When a vacancy of O in cubic Y2O3 (Ia-3) (charge +1, spin 1/2, about C1 symmetry, nucleus: Y with 5 O at 2.18 to 2.30 Å, 4.25 Å from the atom with the most spin) is calculated with HSE, the atomic spin population (Voronoi partitioning) is 0.201 electrons, the s-orbital spin population in the atom's PAW sphere is 0.011 electrons, the atomic p spin population ρ_p (PAW sphere) is 0.030 electrons, the integrated d spin density inside the atomic PAW sphere is 0.052 electrons and the f-electron spin density integrated over the atomic PAW sphere is 0.002 electrons.
When the point defect Re_Si in c-Si (charge 0, spin 1/2, about D2d symmetry, nucleus: Si with 4 Si at 2.35 to 2.36 Å, 3.86 Å from the atom with the most spin, mean of 8 alike) is calculated with PBEsol on HSE06 geometries (remark: another electronic state than HSE06's; not a gapped ground state in this method), the atomic spin population (Voronoi partitioning) is 0.003 electrons.
When interstitial Ni in monoclinic HfO2 (P21/c) (charge +1, spin 1/2, about Ci symmetry, nucleus: Hf with 7 O at 2.04 to 2.25 Å, 3.78 Å from the atom with the most spin, mean of 2 alike) is calculated with DD-PBE0 on HSE06 geometries, the atomic spin population (Voronoi partitioning) is 0.002 electrons.
When the (P_Si + B_Si) complex in beta-Si3N4 (charge -1, spin 1/2, about C1 symmetry, nucleus: Si with 4 N at 1.75 to 1.79 Å, 2.52 Å from the atom with the most spin) is calculated with HSE (remark: this charge is never the stable one), the atomic spin population (Voronoi partitioning) is 0.130 electrons, the s-orbital spin population in the atom's PAW sphere is 0.001 electrons, the atomic p spin population ρ_p (PAW sphere) is 0.024 electrons and the integrated d spin density inside the atomic PAW sphere is 0.026 electrons.
We ran r2SCAN on HSE06 geometries on interstitial O next to interstitial O in 4H-SiC (P63mc) (4H polytype, charge +1, spin 1/2, about Cs symmetry, nucleus: Si with 1 O at 1.71 Å and 3 C at 1.84 to 1.86 Å, 2.53 Å from the atom with the most spin) (remark: this charge is never the stable one) and found that its atomic spin population (Voronoi partitioning) is 0.006 electrons.
We ran r2SCAN on HSE06 geometries on the (V_Zn + Hf_In) complex in InGaZnO4 (#10) (Ga and Zn ordered in rows, charge 0, spin 1/2, on the In site with 6 O at a mean 2.19 Å, about C1 symmetry, nucleus: Hf with 7 O at 2.00 to 2.44 Å, part of the defect, 4.31 Å from the atom with the most spin) (remark: this charge is never the stable one) and found that its atomic spin population (Voronoi partitioning) is 0.000 electrons.
When the point defect P_Si in hafnon (HfSiO4) (charge -2, spin 1/2, about C1 symmetry, nucleus: Hf with 8 O at 2.03 to 2.29 Å, 3.47 Å from the atom with the most spin) is calculated with PBEsol on HSE06 geometries (remark: this charge is never the stable one), the atomic spin population (Voronoi partitioning) is 0.008 electrons.
When C on Si's site next to Ge on Si's site in α-quartz SiO2 (P3221) (charge +1, spin 1/2, about C1 symmetry, nucleus: Si with 4 O at 1.61 to 1.62 Å, 4.17 Å from the atom with the most spin) is calculated with r2SCAN on HSE06 geometries, the atomic spin population (Voronoi partitioning) is 0.000 electrons.
When the (V_O + N_O) complex in rutile SnO2 (charge +2, spin 1/2, about C2v symmetry, nucleus: Sn with 4 O at 1.96 to 2.04 Å and 1 N at 2.07 Å, 2.07 Å from the atom with the most spin, mean of 2 alike) is calculated with DD-PBE0 on HSE06 geometries, the atomic spin population (Voronoi partitioning) is -0.011 electrons.
We ran r2SCAN on HSE06 geometries on the point defect Zn_Al in α-Al2O3 (#167) (charge +1, spin 1, about C3 symmetry, nucleus: Al with 6 O at 1.84 to 1.98 Å, 1.9 Å from the atom with the most spin, mean of 3 alike) and found that its atomic spin population (Voronoi partitioning) is -0.002 electrons.
When the (H_i + Al_Si) complex in Si2N2O (#36) (charge -1, spin 1/2, about C1 symmetry, nucleus: Si with 1 O at 1.62 Å and 3 N at 1.71 to 1.73 Å, 2.89 Å from the atom with the most spin) is calculated with DD-PBE0 on HSE06 geometries (remark: this charge is never the stable one), the atomic spin population (Voronoi partitioning) is -0.001 electrons.
We ran DD-PBE0 on HSE06 geometries on a vacancy of Ge in diamond-cubic Ge (Fd-3m) (at the measured lattice, charge -2, spin 1, about C3v symmetry, nucleus: Ge with 4 Ge at 2.45 to 2.46 Å, 4.27 Å from the atom with the most spin, mean of 3 alike) (remark: the ground state is unsure; probably depends on the cell's size; sensitive to the k-mesh) and found that its atomic spin population (Voronoi partitioning) is 0.023 electrons.